Calculated properties

Q: What does r²SCAN+D3(BJ) give for Ga4TeSe3 (Cm)?
A: The d_min(Te–first shell) is 2.625 Å and the longest Te–X distance (X = first-shell neighbor) is 2.630 Å.

Task: estimate the r2SCAN result for Ag₂SiTe₃ (Cm).
Answer: d_min(Te–first shell) 2.472 Å and longest Te–X distance (X = first-shell neighbor) 2.970 Å